Computed values

compound; space group; method; remark; magnetic moment [μB/atom]
Cr1 Ga2 O5; C2/m; r2SCAN+U+rVV10; the magnetic order is undecided; 0.25
MgAu; Pnma; r2SCAN; -; 0.00
FeNiSi; F-43m; r2SCAN; -; 1.29
TiBe6; I4/mmm; r2SCAN; -; 0.10
Nb2 Se5 Ta1; C2/m; r2SCAN+rVV10; -; 0.00
Au1 Mg1 Pd3; C2/c; r2SCAN; -; 0.00
Ag2InSbO6; Pnnn; r2SCAN+rVV10; the magnetic order is undecided; 0.10
Au1 Fe1 V1; P4/nmm; PBEsol; the magnetic order is undecided; 0.23